DFT (LDA) predicts that Sb4SSe3Te2 in R3m (remark: doubtful: it includes the strain energy of another functional's geometry) has a formation energy of -0.22 eV per atom.

MS1 gives GeSi5C6 in R3 a formation energy of -0.15 eV per atom.

PBEsol+DMFT gives L12 VPd3 (+0.75% strain applied along the [111] axis) (remark: not the ground state) a largest lasting moment of a d shell in the paramagnet of 1.737 μB, a largest instantaneous moment of a d shell of 2.447 μB and a mass enhancement of the quasiparticles of 2.591.

DFT-r2SCAN predicts that Zr3SiSe in Cmcm (biaxially strained by +1.6% in the (001) plane) has a density of states within about 0.2 eV of the Fermi level of 0.534 states/eV per atom, an energy relative to the unstrained cell of 5.046 meV/atom and a mean in-plane stress, positive in tension of 2.260 GPa.

DFT-r2SCAN predicts that Zr3Nb3Ir2 in Pmm2 (fixed Ti3Nb3Ir2 cell) has an electron-phonon coupling constant λ of 0.489 and an electrons' mean free path at 300 K of 4.309 nm.

DFT-r2SCAN predicts that InAl2N3 in Cmc21 has a shear modulus (Hill average) of 104.2 GPa, a Young's modulus (Hill average) of 263.7 GPa, a Poisson's ratio (Hill average) of 0.265, a Vickers hardness (empirical estimate) of 15.74 GPa and a longitudinal speed of sound in a polycrystal of 8.140 km/s.

DFT-r2SCAN predicts that LiRbNa2Se2 in P4mm has a density of 2.933 g/cm³, a mean distance to the nearest neighbour of 2.785 Å, a lattice constant a of 4.818 Å, a lattice constant c of 7.225 Å and a mean distance from the Li site to its 9 nearest neighbours of 3.606 Å.

DFT-HSE06 predicts that Sc2InN3 in P21/m (remark: doubtful: it includes the strain energy of another functional's geometry) has a formation energy of -1.31 eV per atom.